Calculated properties

formula & space group & theory & remark & energy of mixing from HfO2 and WO2 in the P21/c structure [meV/atom] \\
\hline
HfW$_{3}$O$_{8}$ & P1, #1 & AM05 & doubtful: it includes the strain energy of another functional's geometry & 73.61 \\
Hf$_{3}$WO$_{8}$ & P1, #1 & AM05 & doubtful: it includes the strain energy of another functional's geometry & 76.72 \\